DFT results

We ran hybrid DFT (HSE06) on the silver uranium oxide Ag2UO4 (I4/mmm, no. 139) and found that its computed smallest direct gap is 2.952 eV and its hole mass (harmonic mean over directions) is 1.175 m_e.